Calculated properties

- MnCo in P4/mmm: GGA-PBEsol bulk modulus 231 GPa
- Cs10LaIr9O30 in R-3m: r²SCAN bulk modulus 54 GPa
- Cu2AlBS4 in I-4: r²SCAN bulk modulus 103 GPa
- AcRhSi3 in I4mm: r²SCAN bulk modulus 115 GPa
- NaLa3GeSe3 in I4132, no. 214: r²SCAN bulk modulus 50 GPa
- Mg4ON2 in Fd-3m: r2SCAN+rVV10 bulk modulus 117 GPa
- LiCuMg10Zn16Te27 in R3m, no. 160: r²SCAN bulk modulus 43 GPa
- BeAl4P4Se in Pmn21, no. 31: r²SCAN bulk modulus 87 GPa